Calculated properties

Calculations on TaSnSe4 [P-3m1, No. 164] (using the VSnSe4 cell parameters) with PBE+D3(BJ) yield a ⟨d_NN⟩ of 2.648 Å and a Ta-site bond length averaged over the 6 nearest neighbours of 2.625 Å.

Calculations on 1T-TaSe2 [P-3m1, No. 164] with optB88-vdW yield a compression modulus of 40 GPa. Measurements on TaSe2 (phase not stated) find a bulk modulus of 44 GPa.